Computed values

With PBEsol, we obtain for a NaCl-type MgO–BeO superlattice with (001) orientation (2 and 1 cation planes in turn, stress-free) (remark: not checked against measurements; the rock-salt cell is probably only metastable; functionals give different forms of the rock-salt cell) a formation energy from 0.667 MgO (rock salt) + 0.333 BeO (wurtzite) of 376.1 meV per formula unit.